Pb2NbRuO6 in P4/mmm; PBE; lowest optical phonon frequency at Γ (imaginary shown as negative): -67.29 1/cm
BaB6 in Pm-3m, +3% biaxial strain in the (111) plane, other dimensions held; AM05; lowest optical phonon frequency at Γ (imaginary shown as negative): 149.5 1/cm
In3Ga2AlAs6 in P3m1; r2SCAN; lowest optical phonon frequency at Γ (imaginary shown as negative): 31.23 1/cm
Si2GeSn in P3m1; PW91; lowest optical phonon frequency at Γ (imaginary shown as negative): 57.24 1/cm
ZrTiO4 in Pmma, -4.5% biaxial strain in the (001) plane; PBEsol; lowest optical phonon frequency at Γ (imaginary shown as negative): -139.4 1/cm; ε_∞ (isotropic average): 5.428; mean long-wavelength refractive index: 2.330 [measured: ZrTiO4 (Pbcn): refractive index = 2.2 (film, at 500 nm)]
AgGaO2 in P3m1; MACE-MPA-0 (machine-learned potential); lowest optical phonon frequency at Γ (imaginary shown as negative): 13.70 1/cm
Sr2TiZrSe6 in P4/mmm; MACE-MPA-0 (machine-learned potential); lowest optical phonon frequency at Γ (imaginary shown as negative): -109.4 1/cm
fluorite-type TiH2; LDA; lowest optical phonon frequency at Γ (imaginary shown as negative): 1184 1/cm